Calculated properties

MACE-MPA-0 (machine-learned potential) predicts that ordered Mg0.75Zn0.25Se (space group Cm, no. 8) has a shear modulus (VRH average) of 18.74 GPa, a Young's modulus (Voigt–Reuss–Hill average) of 49.77 GPa, a highest phonon frequency at q = 0 for the cell used in the calculation of 281.3 1/cm, a ν_H of 0.328, a polycrystalline longitudinal sound velocity of 4.523 km s⁻¹ and a speed of sound (shear waves, polycrystal) of 2.289 km s⁻¹. PET-OMat-S (machine-learned potential) gives In3Ga2AlSb6 (space group Pmm2, no. 25) a shear modulus (VRH average) of 21.81 GPa, a Young's modulus (Voigt–Reuss–Hill average) of 55.47 GPa, a ν_H of 0.271, an estimated Vickers hardness (empirical correlation) of 3.294 GPa, a polycrystalline longitudinal sound velocity of 3.666 km s⁻¹ and a speed of sound (shear waves, polycrystal) of 2.054 km s⁻¹.